Calculated properties

Q: What does r2SCAN+rVV10 give for a surface Si atom (bonded to 3 N, and to O of the adsorbate; 0.3 Å below the adsorbate-free surface's top heavy atom) beside intact adsorbed AlMe2(OiPr) on clean β-Si3N4(0001) surface (adsorption density 0.67 nm⁻²) (remark: the surface is metastable, as it has a lower form; at best metastable, as a reacted form is lower)?
A: The shortest Si–N bond length is 1.69 angstrom, the max. Si-N bond distance is 1.77 angstrom and the Si(surface)-O(adsorbate) bond distance is 1.72 angstrom.

Q: What does HSE give for the In_Hf–H_i pair in monoclinic hafnium oxide (#14) (μ_tot(q = 0) = 0 μB, μ_tot(q = -1) = 1 μB) (remark: one charge is never the lowest (negative U); from an extrapolated curve; such values missed their lab check)?
A: The E_rel (q = -1, from the q = 0 geometry) is 0.92 eV and the HR factor, q = -1, starting at the q = 0 geometry is 25.

Q: What does optB86b-vdW give for an R-type WSi2N4 bilayer with AbBcBbA BcCaCcB stacking (out-of-plane pressure of 2 GPa, stacking labeled bottom to top, anions in uppercase) (remark: not checked against measurements)?
A: The calculated energy gap is 1.83 eV.

Task: estimate the transition-state theory on r2SCAN+rVV10 result for the etch step (*Si)GeF3 + HF(g) + H2O(g) → *SiH + GeF4(g) + H2O(g) (HF breaking the last Ge-Si back bond, with H2O as the proton's relay; once the site has reacted with 2 HF) on Si0.5Ge0.5(100)-(2×1), with one H on each dimer atom (at the Ge that starts bonded to F at 1.73, F at 1.75, F at 1.75 and Si at 2.39 Å, whose 2.39 Å bond breaks, 1.22 nm² cell) (remark: this method missed its lab check on barriers; a lower path may exist; one random arrangement of the alloy).
Answer: log base 10 of the per-second reaction rate constant of the adsorbed species at 25 °C -25.4, log base 10 of the per-second reaction rate constant of the adsorbed species at 250 °C -9.9 and log base 10 of the per-second reaction rate constant of the adsorbed species at 600 °C -1.7

Q: What does transition-state theory on rev-vdW-DF2 with r2SCAN+rVV10's prefactor give for a single Na adatom on monolayer WS2 (remark: the same calculation in r2SCAN+rVV10 missed its lab check on barriers; only a scale, as the barrier is under 3 kT)?
A: The jump rate per path along the easiest diffusion direction at 25 °C is 3.1e+11 s⁻¹, the jump rate per path along the easiest diffusion direction at 100 °C is 4.7e+11 s⁻¹, the jump rate per path along the easiest diffusion direction at 250 °C is 7.5e+11 s⁻¹ and the jump rate per path along the easiest diffusion direction at 400 °C is 9.8e+11 s⁻¹.

Q: What does LAK on r2SCAN geometries give for a Ga atom (bonded to 4 O; 3.42 Å from the defect) at interstitial H (charge -1; as a hydroxyl; nearest metals Ga at 2.5 Å, In at 2.6 Å, In at 2.7 Å, In at 3.0 Å and In at 3.2 Å) in a-In–Ga–Zn–O with cation ratio In:Ga:Zn = 2:3:1 (remark: such values missed their lab check; a learned potential made the glass; it may ionize in a larger cell; metals trap two of the electrons, and in HSE06 such forms are almost never as stable as charge +1)?
A: The ⁷¹Ga QCC (C_Q) is 14.7 MHz.

Task: estimate the r2SCAN+rVV10 result for a perovskite SrTiO3/BaZrO3 (111) superlattice (repeated bilayers of 2 and 2 cation planes, free of stress, P1 symmetry, pseudocubic axes a, b, c from shortest to longest) (remark: not checked against measurements; functionals disagree on how polar it is; omits the quantum motion that keeps real SrTiO3 non-polar).
Answer: average Ti polar off-centering along a 0.006 angstrom, avg. Ti polar shift ∥ b 0.005 angstrom and mean Ti polar displacement along the c axis 0.007 angstrom

Task: estimate the r2SCAN on HSE06 geometries result for Au on Si's site next to interstitial Li in diamond cubic Si (Fd-3m) (charge -1, spin 1/2, about C1 symmetry, nucleus: Si with 3 Si at 2.32 to 2.36 Å, 1 Au at 2.41 Å and 1 Li at 2.69 Å, 3.81 Å from the atom with the most spin) (remark: rough, as it's sensitive to the k-mesh; the isotropic part lacks core polarization).
Answer: A_iso(²⁹Si) -26.4 MHz and anisotropic part b of the silicon-29 hyperfine interaction (where A∥ = a + 2b) -7.23 MHz

Task: estimate the transition-state theory on rev-vdW-DF2//r2SCAN+rVV10 result for the reaction O-H* + InMe3 → O-InMe2* + CH4 (first ligand exchange) on 4H-SiC(0001), with one OH on each top Si atom (0.98 nm² cell) (remark: r2SCAN+rVV10 missed its lab check on barriers; on the hexagonally stacked one of this polytype's two terraces).
Answer: base-10 log of the elementary-step rate constant, in s⁻¹, from the adsorbed initial state at 300 °C 8.5 and base-10 log of the elementary-step rate constant, in s⁻¹, from the adsorbed initial state at 400 °C 9.1

Task: estimate the HSE06 ΔSCF on r2SCAN geometries result for a Ga atom (neighbours O at 1.83, 1.87 and 1.87 Å; H at 1.69 Å; nearest metal Ga at 2.99 Å; 1.69 Å from the defect) at an O vacancy holding one H (charge +1; as H on metal; the missing O was bonded to 3 Ga; nearest metals Ga at 1.7 Å, Ga at 1.9 Å, Ga at 2.8 Å, Ga at 2.9 Å and Ga at 3.2 Å) in amorphous Ga2O3 (remark: not checked against measurements; a learned potential made the glass; without the cell's charged background, about 0.2 eV higher per unit of positive charge).
Answer: XPS chemical shift ΔEb of the Ga 2p level relative to its mean in the defect-free film 0.24 eV

Q: What does ωB97M-V/C-PCM//B3LYP-D4 give for Si-Ge bond breaking by OH⁻(aq) in SiGe modeled as a SiH2(GeH3)-GeH3 cluster (+1 explicit H2O, [etchant] = 1 M, associative route) (remark: this method missed its lab check; with so few waters the separated reactants lie too high, so the etchant seems too reactive)?
A: The Gibbs free energy of the product complex relative to the separated reactants at 25 °C is -80.5 kJ/mol.

Task: estimate the r²SCAN result for the Ni_Al substitutional defect at the coincidence interface between Al3Sc(111) and O-terminated SiO2(0001) (α-quartz) (A = 0.87 nm² per solute, coincidence lattice of 3:4 surface meshes, azimuthal rotation 30°, SiO2 strained by 1.7% and 1.7%) (remark: this method missed its lab check; an idealized interface, with no sites tried inside the SiO2; the partner has distorted; a lower structure may exist; the conductor would break within itself first; the fracture surfaces are metastable; the bare oxygen-rich face may have a lower form).
Answer: Rice-Wang ΔW_sep per solute, solute retained on the cleaved Al3Sc surface (< 0 embrittling) 1.26 eV and shift in the work of separation per unit interface area due to segregation, for cleavage leaving the solute on Al3Sc 0.23 J m-2

Task: estimate the HSE result for the Mg_Ga–O_P pair in cubic gallium phosphide (charge-state-specific ground-state geometry) (remark: not checked against measurements).
Answer: relaxation volume at charge -2, Fermi level at the top of the valence band -8.9 Å^3, relaxation volume ΔV_rel of the -2 charge state, Fermi energy at the conduction band edge -2.6 Å^3, lowest (most negative or least positive) strain derivative of the formation energy among defect orientations, (001) biaxial tension, charge state -2, Fermi level at the valence band maximum 14 meV/%, (dE_f/dε_∥)_max over orientations, (001) biaxial strain, tension positive, q = -2, EF = E_VBM 139 meV/%, strain sensitivity of the defect formation energy under [110] uniaxial tensile stress, signed minimum over orientations (q = -2, Fermi level at VBM) -43 meV/% and max ∂E_form/∂ε for [110] uniaxial stress, tension positive, maximum taken over orientations, charge state q = -2, εF = VBM 87 meV/%

Q: What does RPBE//rev-vdW-DF2 give for Ta(CH3)3Cl2/Al3Ta(110) (Al termination, CH3 precoverage 7.2 nm⁻²) (surface cell area 1.4 nm²) (remark: the same calculation in rev-vdW-DF2 missed its lab check on clean surfaces; the layer has a lower arrangement that the search missed; it binds differently on the clean surface)?
A: The change in adsorption energy relative to the clean surface (positive = weaker binding) is 0.10 eV.

Task: estimate the HSE06-D3(BJ)//r2SCAN+rVV10 with a ωB97M-V cluster correction result for the reaction OH* + EtOH → OEt* + H2O (surface group's replacement) on low-cristobalite SiO2(101) carrying 4.9 single (Q³) SiOH groups per 100 Å² (1.63 nm² supercell) (remark: not checked against measurements).
Answer: E(pre-reaction complex) − E(surface) − E(gas-phase reactant) -0.84 eV, net energy change from isolated reactants to isolated products -0.08 eV, pre-desorption reaction energy E_rxn (vs. separated reactants) -0.82 eV and ΔE for desorption of the volatile product 0.74 eV

Task: estimate the HSE06 on r2SCAN geometries result for an O atom (bonded to 1 In and 2 Ga; 2.83 Å from the defect) at an O vacancy (charge +2; the missing O was bonded to 1 In and 2 Ga; nearest metals In at 2.4 Å, Ga at 2.9 Å, In at 3.3 Å, Ga at 3.4 Å and Ga at 3.5 Å) in amorphous In-Ga oxide (In:Ga = 1:1) (remark: such values missed their lab check; a learned potential made the glass; includes a lasting rearrangement of the glass).
Answer: nuclear quadrupole coupling constant C_Q of ¹⁷O 6.46 MHz

Q: What does HSE06 on r2SCAN geometries give for interstitial Ni in amorphous SrTiO3 (ground-state site in each structural model, averaged over models) (remark: not checked against measurements; a learned potential made the glass)?
A: The (3+/2+) triple donor level above the valence band is 0.83 eV, the (2+/+) double donor level above the valence band is 3.08 eV and the (+/0) donor level above the valence band is 4.06 eV.

Q: What does rev-vdW-DF2 give for an ordered monolayer of the thiol C12H26S (R-SH → RS* + ½ H2, R = dodecyl) on bare RuAl(110) (3.99 molecules per nm², 1 per cell) (remark: this kind of calculation missed its lab check; r2SCAN+rVV10's magnetism here may be an artefact; such changes were mostly too negative)?
A: The Φ_coated − Φ_uncoated is -1.25 eV.

Task: estimate the r²SCAN result for C trapped at a vacancy of Mo in Mo3Al (Pm-3n) (C next to 4 Mo and 2 Al).
Answer: C Bader charge -1.60 e and volume of the C atom's Bader basin 13.0 Å^3

Task: estimate the CCSD(T)//ωB97X-D3(BJ) result for the gas-phase dissociative electron attachment e⁻ + Y(NMe2)2(OH) → Y(NMe2)(OH) + NMe2⁻ (remark: not checked against measurements).
Answer: Eth (thermochemical, 0 K) 3.06 eV

Task: estimate the r²SCAN result for O interstitial in amorphous In-Ga-Zn-O (In:Ga:Zn = 2:1:2) (charge -2, as an oxide ion, with O bonded to Ga at 1.94 Å, In at 2.13 Å, In at 2.15 Å) (remark: a learned potential made the glass).
Answer: harmonic wavenumber of the highest localised defect vibration (host immobilised) 524 cm⁻¹ and Bader partial charge on that oxygen -1.31 e

Task: estimate the HSE06 at r2SCAN's lattice result for the N_O–P_Ge pair in alpha-quartz germanium dioxide (#152) (charge 0, C1 symmetry, local vibrational mode: the highest of 7, shared by the defect's P and N) (remark: its lab check passed, but had no case like this).
Answer: harm. freq. 1285 cm⁻¹

Q: What does BEEF-vdW on rev-vdW-DF2 geometries give for an ordered monolayer of the carboxylic acid C12H22O2 (R-COOH → RCOO* + H*, R = undec-10-enyl, H* on a surface anion) on anatase-type TiO2 with a clean exposed (101) plane (packing density 5.17 molecules/nm², 2 per supercell) (remark: not checked against measurements)?
A: The energy of reaction per attached molecule starting from the unfunctionalised substrate and the gas (negative if downhill) is -1.32 eV.

Task: estimate the optB86b-vdW on r2SCAN geometries result for the point defect Y_Si in IrSi (iridium monosilicide) (#62) (chemical-potential range limited by precipitation of the pure elements or by vacancies forming spontaneously, without other compounds as competing phases) (remark: not checked against measurements).
Answer: heat of solution of bulk yttrium at the Ir-rich limit 0.16 eV and heat of solution of bulk yttrium at the Si-rich limit 1.45 eV